Calculated properties

At the r²SCAN level, gallium nitride (P63mc, No. 186) (WZ structure, constant hydrostatic P = 4 GPa, tension ∥ [2-1-10], other σ_ij relaxed, σ and ε referenced to the hydrostatic state at P) shows an enthalpy change ΔH at a tensile strain of 26.2% of 443.8 meV per atom.